trigonal GeVCSn (space group No. 156) by PET-OMat-S (machine-learned potential) (remark: not the ground state; without LO-TO splitting) -> highest optical phonon frequency at Γ 588 cm^-1
ordered GaSe0.5S0.5, two-dimensional crystal by DFT-PBE (remark: without LO-TO splitting) -> highest optical phonon frequency at Γ 333 cm^-1
trigonal W2MoO9 (space group No. 164) by DFT-PBEsol (remark: without LO-TO splitting) -> highest optical phonon frequency at Γ 1033 cm^-1
2H-aluminium phosphide by DFT (LDA) (remark: without LO-TO splitting) -> highest optical phonon frequency at Γ 440 cm^-1